Simulation summary

We ran r2SCAN on KLa4AsTe4 (R-3m) and found that its surface energy of the lowest termination of the easiest face is 0.41 J/m² and its work function of the lowest termination of the easiest face is 1.05 eV. When the (101) surface of MnNi2CdSb2 (I-42d) is calculated with r2SCAN, the work function is 4.4 eV. When LiMgSbO4 (#122) is calculated with r2SCAN, the shear modulus is 59 GPa and the Young's modulus is 152 GPa. When LaSiC6 (#2) is calculated with r2SCAN+D4, the formation energy is -0.2 eV/atom. We ran PBEsol on VO(OH) (I4/m) and found that its density is 3.54 g/cm³, its energy above competing phases is 113 meV/atom and its states at Fermi level is 0.31 per eV per atom. In experiments on VO(OH) (montroseite, Pnma), the density is 4 g/cm³. We ran r2SCAN on RaSc8As4Se6 (#10) and found that its shear modulus is 40 GPa and its Young's modulus is 100 GPa. We ran HSE06 on bismuth aluminum oxide (Bi2Al4O9) (#55) and found that its calculated least direct gap is 4.10 eV and its calculated band gap with spin-orbit coupling is 3.92 eV. When sodium zirconium selenide (Na2ZrSe2) (#164) is calculated with r2SCAN+rVV10, the shear modulus is 14 GPa and the Young's modulus is 37 GPa. When In4SnSe2S6 (#51) is calculated with r2SCAN+rVV10, the density is 4.87 g/cm³, the energy above competing phases is 6 meV/atom and the cohesive energy is 3.61 eV/atom. When barium ozonide (#92) is calculated with r2SCAN, the volume is 24 Å³/atom. When palladium telluride (Pd5Te6) (#162) is calculated with r2SCAN, the magnetic moment is 0.0 μB/atom. When the CaAl2SiN4 (0001) surface (#152) is calculated with r2SCAN, the ionization potential is 4.1 eV.